| Crystal | Method | Remark | Migration barrier (along [1-10]) [eV] |
|---|---|---|---|
| diffusion of the Ni self-interstitial along the Σ9 (221)[1-10] symmetric tilt grain boundary in CsCl-type NiAl | r2SCAN | not checked against measurements; a path might leave an antisite behind | 1.64 |